Simulation summary

HSE06 (relaxed in HSE06) run on interstitial H in amorphous In-Ga-Sn-Zn oxide (In:Ga:Sn:Zn = 2:1:1:2), 145-atom supercell, sample 3, E_F at the CBM, referenced to ½H₂ (remark: a learned potential made the glass; not checked against measurements; includes a lasting rearrangement of the glass) finished: energy of formation at the most favourable site as a hydroxyl group with two neighbouring trapped electrons (charge -1) = -0.34 eV
r2SCAN run on H interstitial in amorphous In-Hf-O (In:Hf = 5:1), 155-atom supercell, sample 2, E_F at the CBM, referenced to ½H₂ (remark: a learned potential made the glass; not checked against measurements) finished: E_f at the most stable site (q = +1) = -1.04 eV, formation energy at the most stable site in charge state -1 (hydride only at charge -1) = 1.11 eV
HSE06 run on H_i in a-In-Ga-Zn-O (In:Ga:Zn = 2:2:1), 168-atom supercell, sample 2, E_F at the CBM, referenced to ½H₂ (remark: a learned potential made the glass; not checked against measurements) finished: formation energy at the most stable site in charge state -1 (hydride only at charge -1) = 0.20 eV
HSE06 run on H interstitial in amorphous In-Sn-O (In:Sn = 5:1), 155-atom supercell, sample 2, E_F at the CBM, referenced to ½H₂ (remark: a learned potential made the glass; not checked against measurements; includes a lasting rearrangement of the glass) finished: energy of formation at the most favourable site as a hydroxyl group with two neighbouring trapped electrons (charge -1) = 0.24 eV
HSE06 run on H_i in a-In-Hf-Zn-O (In:Hf:Zn = 3:1:2), 145-atom supercell, sample 1, E_F at the CBM, referenced to ½H₂ (remark: a learned potential made the glass; not checked against measurements) finished: E_f at the most stable site (q = +1) = -0.79 eV, formation energy at the most stable site in charge state -1 (hydride only at charge -1) = 0.13 eV, energy of formation at the most favourable site as a hydroxyl group with two neighbouring trapped electrons (charge -1) = -0.66 eV
HSE06 (relaxed in HSE06) run on interstitial H in amorphous In2O3 (in cells of 150 atoms), 150-atom supercell, sample 4, E_F at the CBM, referenced to ½H₂ (remark: a learned potential made the glass; not checked against measurements) finished: E_f at the most stable site (q = +1) = -1.73 eV, formation energy at the most stable site in charge state -1 (hydride only at charge -1) = 1.33 eV
r2SCAN run on H_i in a-In-Si-Zn-O (In:Si:Zn = 3:1:2), 145-atom supercell, sample 6, E_F at the CBM, referenced to ½H₂ (remark: a learned potential made the glass; not checked against measurements; includes a lasting rearrangement of the glass) finished: energy of formation at the most favourable site as a hydroxyl group with two neighbouring trapped electrons (charge -1) = 0.03 eV